DFT results

When YNbO4 (I41/amd) is calculated with DFT (r2SCAN), the formation energy is -3.3 eV per atom.
When FrCs3At4 (Im-3m) is calculated with DFT (r2SCAN), the formation energy is -1.8 eV per atom.
We ran AM05 on Ti2PdSb3 (P-4m2) and found that its formation energy is -0.5 eV per atom.
When Mg6SnS8 (Fm-3m) is calculated with SCAN (remark: doubtful: it includes the strain energy of another functional's geometry), the formation energy is -1.5 eV per atom.